Simulation summary

r2SCAN meta-GGA predicts that an Ir atom dissolved interstitially in amorphous SiOCN with 11% H content (Fermi level in the centre of the gap) (remark: not checked against measurements; the glass is a bond-switching model) has a lowest-energy charge state of 0.00 e.
PBEsol on r²SCAN geometries gives an interstitial Zn solute atom in amorphous Si:H with c_H = 10 at.% (Fermi level in the centre of the gap) (remark: not checked against measurements; a learned potential made the glass; no lower charge was tried) a lowest-energy charge state of 0.00 e.
HSE06 on r²SCAN geometries gives carbon interstitial at an a-type edge dislocation threading along [0001] in hexagonal aluminum nitride (space group P6₃mc, no. 186) (Burgers vector 1/3⟨11-20⟩, line along [0001], glide plane (1-100), core structure: 4 ring, one defect per 10.0 Å of line) (remark: not checked against measurements) a thermodynamically stable defect charge state at the core, midgap Fermi level of 0.00 e, a stable q (bulk site, EF − EV = Eg/2) of 0.00 e, a charge transition level ε(+2/+1) at the dislocation core, relative to the bulk VBM of 2.59 eV, a charge transition level ε(+1/0) at the dislocation core, relative to the bulk VBM of 2.66 eV, a charge transition level ε(0/-1) at the dislocation core, relative to the bulk VBM of 2.85 eV and a charge transition level ε(-1/-2) at the dislocation core, relative to the bulk VBM of 3.56 eV.
r2SCAN meta-GGA gives Ru_i in amorphous Ge₂As₃Se₅ (Fermi level in the centre of the gap) (remark: not checked against measurements; a learned potential made the glass; the guest binds to a flaw of the glass in some cells) a lowest-energy charge state of 0.00 e.
DD-PBE0 on r²SCAN geometries gives Ni_i in amorphous ZrSiO₄ (Fermi level in the centre of the gap) (remark: not checked against measurements; a learned potential made the glass) a lowest-energy charge state of 2 e.
HSE06 on r²SCAN geometries gives Sn substituting for Zn at an a-type threading edge dislocation (TED) in hexagonal zinc oxide (space group P6₃mc, no. 186) (Burgers vector 1/3⟨11-20⟩, line along [0001], glide plane (1-100), core structure: 8 ring, one defect per 10.4 Å of line) (remark: not checked against measurements) a thermodynamically stable defect charge state at the core, midgap Fermi level of 2 e, a stable q (bulk site, EF − EV = Eg/2) of 2 e, a charge transition level ε(+2/0) at the dislocation core, relative to the bulk VBM of 1.99 eV and an ε(+2/+1) − E_VBM in the bulk of 2.29 eV.
PBEsol on r²SCAN geometries predicts that an extra Rh atom in organosilicate glass (SiCOH), CH₂ bridge fraction 25% (Fermi level in the centre of the gap) (remark: not checked against measurements; the glass is a bond-switching model) has a lowest-energy charge state of 0.00 e.
HSE06 on r²SCAN geometries predicts that La_i in amorphous HfSiO₄ (Fermi level in the centre of the gap) (remark: not checked against measurements; a learned potential made the glass) has a lowest-energy charge state of 3 e.
PBEsol on r²SCAN geometries gives interstitial W in a-SiCN:H with 21 at.% H (Fermi level in the centre of the gap) (remark: not checked against measurements; the glass is a bond-switching model; no lower charge was tried; the guest binds to a flaw of the glass in some cells) a lowest-energy charge state of 0.00 e.
PBEsol on r²SCAN geometries gives an extra Sn atom in amorphous ZrO2 (Fermi level at mid-gap) (remark: not checked against measurements; a learned potential made the glass) a lowest-energy charge state of 4 e.
HSE06 on r²SCAN geometries predicts that interstitial Zn at the As core of the perfect 60° dislocation in GaAs (space group F-43m) (Burgers vector 1/2⟨110⟩, line along ⟨110⟩, glide plane (111), core structure: glide set, with a 5/7 ring and a single period, one defect per 16.0 Å of line) (remark: not checked against measurements) has a thermodynamically stable defect charge state at the core, midgap Fermi level of 0.00 e, a stable q (bulk site, EF − EV = Eg/2) of 2 e, a charge transition level ε(+2/0) at the dislocation core, relative to the bulk VBM of 0.53 eV and an ε(+2/0) − E_VBM in the bulk of 0.78 eV.
HSE06 on r²SCAN geometries gives interstitial N at the perfect screw dislocation in Ge (space group Fd-3m) (Burgers vector 1/2⟨110⟩, line along ⟨110⟩, core structure: glide set, reconstructed with a double period, one defect per 16.1 Å of line) (remark: not checked against measurements; an electronic state is unsure) an equilibrium charge state q at the dislocation core for EF = E_VBM + 48% of Eg of -1 e, a most stable charge state in the bulk with the Fermi level 48% of the way up the gap of -1 e, a charge transition level ε(0/-1) at the dislocation core, relative to the bulk VBM of 0.23 eV and an ε(+1/-1) − E_VBM in the bulk of 0.34 eV.
r²SCAN+rVV10 on r²SCAN geometries predicts that an extra Ni atom in amorphous SiO2 with one OH group to six Si (Fermi level at mid-gap) (remark: not checked against measurements; the glass is a bond-switching model) has a lowest-energy charge state of 1 e.
DD-PBE0 on r²SCAN geometries gives Ga_i in amorphous LaAlO₃ (Fermi level in the centre of the gap) (remark: not checked against measurements; a learned potential made the glass) a lowest-energy charge state of 3 e.
r²SCAN+rVV10 on r²SCAN geometries gives Na_i in amorphous GeSe (Fermi level in the centre of the gap) (remark: not checked against measurements; a learned potential made the glass) a lowest-energy charge state of 1 e.
r²SCAN+rVV10 on r²SCAN geometries predicts that Ni_i in amorphous SnO₂ (Fermi level in the centre of the gap) (remark: not checked against measurements; a learned potential made the glass; charge or spin leaves the guest in some cells) has a lowest-energy charge state of 2 e.
HSE06 on r²SCAN geometries gives Ni substituting for In at the In-core Lomer edge dislocation in cubic indium phosphide (space group F4̄3m, no. 216) (Burgers vector 1/2⟨110⟩, line along ⟨110⟩, glide plane (001), core structure: 5/7 ring, one defect per 16.7 Å of line) (remark: not checked against measurements; the crystal between the cell's cores is strongly sheared) a thermodynamically stable defect charge state at the core, midgap Fermi level of 1 e, a stable q (bulk site, EF − EV = Eg/2) of -1 e and an ε(0/-1) − E_VBM in the bulk of 0.23 eV.
r²SCAN+rVV10 on r²SCAN geometries gives Au_i in amorphous HfSiO₄ (Fermi level in the centre of the gap) (remark: not checked against measurements; a learned potential made the glass) a lowest-energy charge state of 1 e.
PBEsol on r²SCAN geometries predicts that Ni_i in amorphous Ta₂O₅ (Fermi level in the centre of the gap) (remark: not checked against measurements; a learned potential made the glass) has a lowest-energy charge state of 2 e.
DD-PBE0 on r²SCAN geometries predicts that low-density a-SiO₂ with one extra Rh atom (Fermi level in the centre of the gap) (remark: not checked against measurements; the glass is a bond-switching model) has a lowest-energy charge state of 1 e.
r²SCAN+rVV10 on r²SCAN geometries predicts that Ni_i in amorphous Si₄O₅N₂ (Fermi level in the centre of the gap) (remark: not checked against measurements; a learned potential made the glass) has a lowest-energy charge state of 0.00 e.
HSE06 on r²SCAN geometries gives C on the Si sublattice at the C-terminated core of the 30° basal-plane Shockley partial in hexagonal silicon carbide (space group P6₃mc, no. 186) (4H polytype, Burgers vector 1/3⟨1-100⟩, line along ⟨11-20⟩, glide plane (0001), core structure: glide set, with its core atoms paired along the line, one defect per 12.3 Å of line) (remark: not checked against measurements) a thermodynamically stable defect charge state at the core, midgap Fermi level of 0.00 e and a stable q (bulk site, EF − EV = Eg/2) of 0.00 e.
HSE06 on r²SCAN geometries gives La_i in amorphous Y₂O₃ (Fermi level in the centre of the gap) (remark: not checked against measurements; a learned potential made the glass; this method may prefer other sites) a lowest-energy charge state of 3 e.
r²SCAN+rVV10 on r²SCAN geometries gives Co_i in amorphous ZrSiO₄ (Fermi level in the centre of the gap) (remark: not checked against measurements; a learned potential made the glass) a lowest-energy charge state of 2 e.